DFT results

- Y₃HfInAlSi₄ (Pm), (2 0 1̄)-oriented surface: r2SCAN surface energy 1.03 J/m²
- Mg₃Nb₂O₈ (C2/m), (0 2 1)-oriented surface: r2SCAN surface energy 1.10 J/m²
- MnNi₄Be₃ (P4/mmm), (1 0 4)-oriented surface: r2SCAN surface energy 2.43 J/m²
- LaPtGe2 (Immm), (130) surface: r2SCAN surface energy 1.01 J/m²
- Fe5OsBe4Si6 (P4/mmm), (114) surface, no spin: PBEsol surface energy 2.56 J/m²
- ruthenium monoboride (P6̄m2), (112̄1)-oriented surface: r2SCAN surface energy 2.84 J/m²
- ZrTiS₆ (Pm), (1 0 3̄)-oriented surface: r2SCAN+rVV10 surface energy 0.35 J/m²
- NiAs-type magnesium sulfide (P6₃/mmc), (101̄2)-oriented surface: r2SCAN surface energy 0.80 J/m²